Simulation summary

Crystal  Space group  System  expt.  Method  Remark  Result
CsGaC2S6  R-3, no. 148  -  -  GGA-PBEsol  doubtful  mean clamped-ion dielectric constant 6.182; static refractive index n(0) averaged over directions 2.486
TiPtAl5  P4/mmm, no. 123  -  -  r²SCAN  -  D(E) averaged from about 0.2 eV below to about 0.2 eV above EF 0.439 states/eV per atom
TiV2CN2  P3m1, no. 156  -  -  BEEF-vdW  -  formation energy -0.79 eV atom⁻¹
NiCuIn4  P4/mmm, no. 123  -  -  OFR2  -  theoretical energy gap 0.00 eV
Cd5HgS6  P1, no. 1  -  -  PET-OMat-S+D3(BJ) (machine-learned potential)  -  volume 21.9 Å^3/atom
SiN2  Pa-3, no. 205  +1.5% [110] uniaxial strain, lateral dimensions fixed  -  GGA-PBEsol  -  static dielectric constant κ 11.4
Sn3SeS5  R3, no. 146  -  -  r²SCAN  -  hole eff. mass (directional harmonic avg.) 1.047 m₀
Cd2SeS  P3m1  1 + 1 superlattice  -  GGA-PBEsol  -  orientation-averaged phonon thermal conductivity at room temperature 8.273 W/m·K; lattice contribution to the c-axis thermal conductivity at room temperature 7.942 W/m·K; isotropic average of the lattice thermal conductivity tensor at room temperature in the absence of isotopic disorder 8.540 W/m·K
PtZnIn  F-43m, no. 216  -  -  SG4  -  lowest Γ-point phonon frequency excluding acoustic modes (imaginary reported as negative) 139.6 cm⁻¹
H3S2  P1, no. 1  at a pressure of 1.5 GPa  -  HSE06+D3  without LO-TO splitting  highest-frequency Γ mode without LO–TO splitting 2721 cm⁻¹
Sc2SSe2  C2/m  -  -  DD-RSH-CAM  -  theoretical smallest direct gap 2.578 eV
barium zinc oxide (BaZnO2)  P3_121, no. 152  -3.6% axial strain in the [0001] direction  unstrained BaZnO2 (hexagonal, distorted low-quartz type, P3121): a = 5.927 Å  r²SCAN  -  unit-cell parameter a 5.950 Å; c-axis lattice parameter 6.487 Å; density ρ 5.880 g cm⁻³; mean nearest-neighbour (NN) spacing 2.106 Å; shortest Zn–neighbor distance in the first coordination shell 1.920 Å; maximum first-shell bond length around zinc 2.014 Å
ZrMoSe3Te  P3m1, no. 156  at a pressure of 4 GPa  -  r2SCAN+rVV10  -  theoretical energy gap 0.00 eV
In2AlN3  P-3m1, no. 164  (0001) plane strained biaxially by -0.8%  -  r²SCAN  -  unit-cell parameter a 3.125 Å; c-axis lattice parameter 7.834 Å; density ρ 7.484 g cm⁻³; mean nearest-neighbour (NN) spacing 2.194 Å; shortest In–neighbor distance in the first coordination shell 2.275 Å; maximum first-shell bond length around indium 2.303 Å
LaIr2Zn2B  P4/mmm, no. 123  -  -  HSE12s  -  theoretical energy gap 0.00 eV
Cd2Zn3Se3Te2  R3m  +1% biaxial strain in the (11-20) plane, other dimensions held  -  PET-OMat-S (machine-learned potential)  without LO-TO splitting  highest-frequency Γ mode without LO–TO splitting 211 cm⁻¹
MgIn2SnAs4  I-42m, no. 121  (001) plane strained biaxially by +1.5%  -  LDA  without LO-TO splitting  highest-frequency Γ mode without LO–TO splitting 287 cm⁻¹
VMo  Fd-3m  -  -  PET-OMAD-S (machine-learned potential)  -  bulk modulus B 215 GPa
HfZrSi  P4/nmm, no. 129  -  -  N12  -  volume 18.6 Å^3/atom
ZnSiN2  R3m  at 15 GPa  -  PBE0  -  theoretical energy gap 2.85 eV
V4Ni  C2/m, no. 12  (001)-plane biaxial strain: +3%, cell clamped out of plane  -  r²SCAN  -  D(E) averaged from about 0.2 eV below to about 0.2 eV above EF 1.035 states/eV per atom; total energy per atom referenced to zero strain 29.34 meV per atom; average in-plane stress (tensile positive) 11.78 GPa
Sr4PbTeSe4  I4/m, no. 87  -  -  GGA-PBEsol  -  volume 30.7 Å^3/atom
CdMg7O8  P3m1, no. 156  -  -  GGA-PBEsol  -  volume 12.4 Å^3/atom
AlPS3  C2/m, no. 12  -  -  r2SCAN+D3(BJ)  -  hole eff. mass (directional harmonic avg.) 1.333 m₀; max. Γ phonon freq. (computed cell) 524.8 cm⁻¹